DFT results

Task: estimate the HSE06+SOC result for electrons in RbCaH3 in Pm-3m.
Answer: highest power factor over relaxation time (300 K) 8.9 ×10¹⁰ W/(m K² s), highest power factor over relaxation time (600 K) 25 ×10¹⁰ W/(m K² s) and highest power factor over relaxation time (900 K) 44 ×10¹⁰ W/(m K² s)

Task: estimate the HSE06 hybrid DFT result for conduction-band electrons in melilite-type Be2Ho2O7Si.
Answer: highest power factor over relaxation time (300 K) 3.0 ×10¹⁰ W/(m K² s), highest power factor over relaxation time (600 K) 8.0 ×10¹⁰ W/(m K² s) and highest power factor over relaxation time (900 K) 13 ×10¹⁰ W/(m K² s)

Q: What does r2SCAN+SOC give for electrons in Mg2SeS in I-42d?
A: The highest power factor over relaxation time (with a coefficient of at least 100 microvolt per K, 300 K) is 2.0 ×10¹⁰ W/(m K² s) and the highest power factor over relaxation time (with a coefficient of at least 100 microvolt per K, 600 K) is 6.7 ×10¹⁰ W/(m K² s).

Q: What does HSE06+SOC give for conduction-band electrons in spinel Al2HgSe4?
A: The highest power factor over relaxation time (300 K) is 1.1 ×10¹⁰ W/(m K² s), the highest power factor over relaxation time (600 K) is 3.6 ×10¹⁰ W/(m K² s) and the highest power factor over relaxation time (900 K) is 7.9 ×10¹⁰ W/(m K² s).